We ran ωB97M-V//r²SCAN+rVV10 on bis(2,4-dimethylpentadienyl)ruthenium adsorbed on a full inhibitor layer of bis(dimethylamino)dimethylsilane (bound by SiMe2(NMe2)2 + H* → SiC4H12N* + C2H7N; 2.1 per nm²), less one molecule per cell, on amorphous SiO2 surface with an OH density of 4.1 nm⁻² (supercell area of 1.45 nm²) (remark: not checked against measurements; one patch of a glass that a learned potential made; the reference layer relaxed to a lower form; the slab has a lower form) and found that its molecular adsorption energy (negative if bound) is -0.88 eV.